First-principles data

Task: estimate the PBEsol result for an orthorhombic NiCu$_{2}$(010) slab [Immm] (8.8 Å thin film).
Answer: work function φ 4.88 eV

Q: What does PBE give for tantalum at the hafnium position (site 1 of 2) in monoclinic Hf$_{2}$TiVO$_{8}$ [Pm] (1/4 substitution)?
A: The unit-cell parameter a is 6.278 angstrom, the b-axis lattice constant is 3.936 angstrom, the lattice constant c is 9.043 angstrom, the ⟨d$_{NN}$⟩ (dopant site, 5-fold coordination) is 1.954 angstrom and the change in average atomic volume is 0.234 %.